[HSE06] NaCdSb (Pnma, #62): theoretical smallest direct band-gap energy E_g,dir = 0.62 eV